crystal; space group; system; theory; isotropic ¹³C hyperfine coupling constant [MHz]; ¹³C anisotropic hyperfine parameter b (A∥ = a + 2b) [MHz]; site spin magnetisation (Voronoi-cell integration) [electrons]
4H-SiC; P63mc; B on C's site next to a vacancy of C, 4H polytype, charge 0, spin 1/2, on the quasi-cubic site of C and the quasi-cubic site of C, about C1 symmetry, nucleus: C with 4 Si at 1.86 to 1.90 Å, 1.86 Å from the atom with the most spin; DD-PBE0 on HSE06 geometries; 19.4; 2.93; 0.031